Calculated properties

Q: What does r2SCAN meta-GGA give for La₂Ni₂Al intermetallic (space group P4/mbm)?
A: The optical dielectric constant (real part, 633 nm) is -2.8 and the imaginary permittivity ε″ at 633 nm is 21.

Task: estimate the r2SCAN meta-GGA result for β1-NiZn (space group P4/mmm).
Answer: optical dielectric constant (real part, 633 nm) -8.6 and imaginary permittivity ε″ at 633 nm 14

Q: What does r2SCAN meta-GGA give for Y₆PdAl₂ intermetallic (space group P4₂/mnm)?
A: The optical dielectric constant (real part, 633 nm) is -4.1 and the imaginary permittivity ε″ at 633 nm is 18.

Q: What does r²SCAN+rVV10 give for Sn₆PTe₃Se₂ (space group C2/m)?
A: The optical dielectric constant (real part, 633 nm) is -13 and the imaginary permittivity ε″ at 633 nm is 53.

Q: What does r2SCAN meta-GGA give for TlSr(CO3)2 (space group C2/c)?
A: The optical dielectric constant (real part, 633 nm) is 2.3 and the imaginary permittivity ε″ at 633 nm is 1.7.

Q: What does r2SCAN meta-GGA give for HfMnGa (space group P63/mmc)?
A: The optical dielectric constant (real part, 633 nm) is 0.00 and the imaginary permittivity ε″ at 633 nm is 22.

Q: What does r2SCAN meta-GGA give for CeMgNi₄ intermetallic (space group F4̄3m)?
A: The optical dielectric constant (real part, 633 nm) is -4.1 and the imaginary permittivity ε″ at 633 nm is 27.

Task: estimate the r2SCAN meta-GGA result for Sc₈CoGa₃ intermetallic (space group P6₃mc).
Answer: optical dielectric constant (real part, 633 nm) 2.5 and imaginary permittivity ε″ at 633 nm 21

Q: What does r2SCAN meta-GGA give for lanthanum iridium gallium antimonide (La₂Ir₄Ga₃Sb) (space group P4̄m2)?
A: The optical dielectric constant (real part, 633 nm) is -2.4 and the imaginary permittivity ε″ at 633 nm is 18.

Q: What does r2SCAN meta-GGA give for MoRh₄Ir intermetallic (space group Cmmm)?
A: The optical dielectric constant (real part, 633 nm) is -26 and the imaginary permittivity ε″ at 633 nm is 49.

Q: What does r2SCAN meta-GGA give for TiFe3Rh4 (space group P4/mmm)?
A: The optical dielectric constant (real part, 633 nm) is 17 and the imaginary permittivity ε″ at 633 nm is 39.

Q: What does r2SCAN meta-GGA give for Nb₅W intermetallic (space group Cmmm)?
A: The optical dielectric constant (real part, 633 nm) is -2.2 and the imaginary permittivity ε″ at 633 nm is 22.